Computed values

Task: estimate the r2SCAN meta-GGA result for Pt in an interstitial position in ordered Ga₀.₇₅Al₀.₂₅P (P4̄3m) (ordered alloy).
Answer: d_NN(Pt–P) at q = +2 2.17 angstrom, d_NN(Pt–P) at q = +1 2.25 angstrom and d_NN(Pt–P) at q = 0 2.34 angstrom